First-principles data

Al, (311) film, about 11 Å thick, with Ag for the outermost Al / optB86b-vdW / computed band gap 0.0 eV
Fe2CoNiB2 (Fmm2), (110) surface, 5.4 Å film / DFT (PBE) / computed band gap 0.0 eV
w-boron nitride(11-20) surface (P63mc), 10.2 Å slab / non-SCC DFTB+LJ (tight binding) / computed band gap 4.4 eV; vs observed: bulk BN (phase not stated): band gap = 5.8 eV (298 K)
CdPbSeTe(11-20) surface (P3m1), 6.9 Å slab / LAK / computed band gap 1.9 eV